First-principles data

HSE06 predicts that InO4ScZn (R3m) has a theoretical largest gap near E_F of 3.425 eV and a theoretical HOMO-LUMO gap of 3.425 eV.

HSE06 predicts that a v_Ge[0] center (site 1 of 3) in Ge3N8Si3 (Pm) (periodic cell with 28 atoms) (remark: doubtful: the moment doesn't fit the electron count, so bands are partly filled on this k-mesh) has a theoretical largest gap near E_F of 2.649 eV, a theoretical HOMO-LUMO gap of 0.000 eV, a net spin magnetisation per cell of 3 Bohr magnetons and a maximum local spin moment of 0.717 Bohr magnetons.